Computed values

- Mn2CdBr6 [P-31m, #162], 2D sheet, 2-layer: LAK electron affinity 3.57 eV
- ZnMg4Se5(100) slab [I-4m2, #119], 4.1 Å thick: GGA-PBEsol electron affinity 3.47 eV
- YHBrI [R3m, #160], 2D sheet, thickness 1 layer: HSEsol (remark: doubtful) electron affinity 2.55 eV
- ZnCs4As2(11-20) slab [R-3m, #166], 12.3 Å thick: HISS+SOC electron affinity 1.55 eV
- Hg2Cd3Te5(100) slab [Imm2, #44], 4.6 Å thick: r2SCAN+D3(BJ) electron affinity 3.44 eV
- LuLiSTe(11-20) slab [P3m1, #156], 8.2 Å thick: DFT-LDA electron affinity 3.35 eV
- GaAlS3 [Cmc21], sheet, 1 layer: TASK electron affinity 3.01 eV
- NaSrAs [F-43m], (110) surface, 12.6 Å film: HSE electron affinity 2.54 eV
- Ge3Si2C(100) slab [I-4m2, #119], H-terminated 5.5 Å slab: GGA-PBEsol electron affinity 3.70 eV
- Cd2SSe [Pmmn], (100) surface, 3.9 Å film: r2SCAN+D3(BJ)-ATM electron affinity 4.18 eV
- TiWO4(001) slab [P21, #4], 10.1 Å thick: GGA-PBEsol electron affinity 5.83 eV
- diarsenic trioxide [C2, #5], 2D sheet, 3-layer: BEEF-vdW electron affinity 2.34 eV